Calculated properties

With r2SCAN meta-GGA, we obtain for Hf at the Al position complexed with a N vacancy in wurtzite aluminum nitride (P6_3mc) (total spin moment of 0 μB in the +2 charge state and 1 μB in the +1 charge state) (remark: the pair isn't bound at some charges; such values missed their lab check) a relaxation energy (charge +2, from the geometry of charge +1) of 0.70 eV, a Huang Rhys factor (charge +2, from the geometry of charge +1) of 14, an effective phonon energy (charge +2, along the +2/+1 configuration coordinate) of 42 meV, a relaxation energy (charge +1, from the geometry of charge +2) of 0.72 eV, a Huang Rhys factor (charge +1, from the geometry of charge +2) of 13 and an effective phonon energy (charge +1, along the +2/+1 configuration coordinate) of 44 meV.

With HISS, we obtain for Bi on Si's site next to Te on Si's site in diamond cubic Si (Fd-3m) (net spin 1 μB at charge +2 and 0 μB at charge +1) (remark: one charge is never the lowest (negative U); it has rearranged away from the named sites; the pair isn't bound at some charges; such values missed their lab check) a relaxation energy (charge +2, from the geometry of charge +1) of 0.48 eV and a relaxation energy (charge +1, from the geometry of charge +2) of 0.53 eV.

Calculations on N on O's site next to Ta on Hf's site in monoclinic HfO2 (P21/c) (on the O site with 3 Hf neighbours at a mean 2.08 Å, net spin 0 μB at charge +2 and 1 μB at charge +1) with r2SCAN meta-GGA (remark: one charge is never the lowest (negative U); such values missed their lab check) yield a relaxation energy (charge +1, from the geometry of charge +2) of 3.71 eV.

Calculations on Li at the Ga position complexed with a H interstitial defect in monoclinic gallium(III) oxide (Ga site with 4 O ligands, mean bond length 1.84 Å, net spin moment 1 μB when the charge is 0 and 0 μB when it is -1) with r2SCAN meta-GGA (remark: from an extrapolated curve; such values missed their lab check) yield a relaxation energy (charge 0, from the geometry of charge -1) of 0.60 eV and a Huang Rhys factor (charge 0, from the geometry of charge -1) of 13.

With DD-r²SCAN, we obtain for Sn at the In position complexed with an O vacancy in bixbyite indium(III) oxide (In site with 6 O ligands, mean bond length 2.19 Å, net spin moment 0 μB when the charge is +3 and 1 μB when it is +2) (remark: one charge is never the lowest (negative U); the pair isn't bound at some charges; such values missed their lab check) a relaxation energy (charge +3, from the geometry of charge +2) of 0.76 eV, a Huang Rhys factor (charge +3, from the geometry of charge +2) of 23, an effective phonon energy (charge +3, along the +3/+2 configuration coordinate) of 27 meV and an effective phonon energy (charge +2, along the +3/+2 configuration coordinate) of 22 meV.

Calculations on C at the Si position in β-silicon nitride (total spin moment of 1 μB in the +1 charge state and 0 μB in the 0 charge state) with HSE06 hybrid DFT (remark: from an extrapolated curve; such values missed their lab check) yield a relaxation energy (charge +1, from the geometry of charge 0) of 1.25 eV.

With HISS, we obtain for a Mo interstitial defect in α-aluminum oxide (R-3c) (total spin moment of 1 μB in the -1 charge state and 0 μB in the -2 charge state) (remark: one charge is never the lowest (negative U); such values missed their lab check) a relaxation energy (charge -1, from the geometry of charge -2) of 1.12 eV, a Huang Rhys factor (charge -1, from the geometry of charge -2) of 15, an effective phonon energy (charge -1, along the -1/-2 configuration coordinate) of 65 meV, a relaxation energy (charge -2, from the geometry of charge -1) of 1.11 eV, a Huang Rhys factor (charge -2, from the geometry of charge -1) of 15 and an effective phonon energy (charge -2, along the -1/-2 configuration coordinate) of 64 meV.

Calculations on N at the O position in anatase titanium dioxide (I4_1/amd) (spin-polarized, total moment 0 μB at charge state +1 and 1 μB at charge state 0, not the lowest-energy structure but a metastable one at charge state +1) with HISS (remark: one charge is never the lowest (negative U); a lower electronic state was found; such values missed their lab check) yield a relaxation energy (charge +1, from the geometry of charge 0) of 1.07 eV, a Huang Rhys factor (charge +1, from the geometry of charge 0) of 20, an effective phonon energy (charge +1, along the +1/0 configuration coordinate) of 46 meV, a relaxation energy (charge 0, from the geometry of charge +1) of 1.20 eV, a Huang Rhys factor (charge 0, from the geometry of charge +1) of 21 and an effective phonon energy (charge 0, along the +1/0 configuration coordinate) of 51 meV.

Calculations on interstitial H next to interstitial O in 4H-SiC (P63mc) (net spin 1 μB at charge 0 and 0 μB at charge -1, in a metastable form at charge -1) with DD-r²SCAN (remark: one charge is never the lowest (negative U); such values missed their lab check) yield a relaxation energy (charge 0, from the geometry of charge -1) of 0.73 eV, a Huang Rhys factor (charge 0, from the geometry of charge -1) of 18, an effective phonon energy (charge 0, along the 0/-1 configuration coordinate) of 37 meV, a relaxation energy (charge -1, from the geometry of charge 0) of 0.47 eV, a Huang Rhys factor (charge -1, from the geometry of charge 0) of 10 and an effective phonon energy (charge -1, along the 0/-1 configuration coordinate) of 40 meV.

With DD-r²SCAN, we obtain for Li at the Zn position complexed with N at the O position in IGZO (P2/m) (cation-ordered cell, O site with 2 Ga + 2 Zn neighbours and average bond length 2.03 Å, M = 1 μB at charge -1, M = 0 μB at charge -2) (remark: the pair isn't bound at some charges; such values missed their lab check) a relaxation energy (charge -1, from the geometry of charge -2) of 1.70 eV, a Huang Rhys factor (charge -1, from the geometry of charge -2) of 77, an effective phonon energy (charge -1, along the -1/-2 configuration coordinate) of 19 meV, a relaxation energy (charge -2, from the geometry of charge -1) of 1.24 eV, a Huang Rhys factor (charge -2, from the geometry of charge -1) of 50 and an effective phonon energy (charge -2, along the -1/-2 configuration coordinate) of 21 meV.

With HSE06 hybrid DFT, we obtain for Ru on Ga's site in zinc-blende GaAs (F-43m) (remark: unreliable, as a larger cell changes the relaxation energy greatly) a relaxation energy (electron capture at charge +1) of 0.20 eV.

Calculations on a substitutional N dopant in diamond (carbon) (total spin moment of 1 μB in the 0 charge state and 0 μB in the -1 charge state) with HISS (remark: such values missed their lab check) yield a relaxation energy (charge 0, from the geometry of charge -1) of 0.35 eV, a Huang Rhys factor (charge 0, from the geometry of charge -1) of 3.8, an effective phonon energy (charge 0, along the 0/-1 configuration coordinate) of 91 meV, a relaxation energy (charge -1, from the geometry of charge 0) of 0.38 eV, a Huang Rhys factor (charge -1, from the geometry of charge 0) of 4.1 and an effective phonon energy (charge -1, along the 0/-1 configuration coordinate) of 91 meV.